DFT results

r²SCAN run on SrPtCuIn5 in Imm2 finished: calculated band gap Eg = 0.0 eV
r²SCAN run on orthorhombic Pd8La2P in Amm2, orthorhombic finished: bulk resistivity times mean free path along the axis where the product is largest = 41.8 ×10⁻¹⁶ Ω m²
r2SCAN+U shifted to the HSE06 gap run on triclinic Mn3Fe2VP6O24 in P1, triclinic finished: index of refraction at 589 nm along a principal axis tilted 7° from b = 2.02, n(589 nm) at 7° from the a axis = 2.07, 589 nm index of refraction with vibration direction nearly normal to (001) = 2.16
r²SCAN run on tetragonal AlIn4Mg3Ba2 in P-4m2, tetragonal finished: mean interband ε″ (800–2500 nm) = 24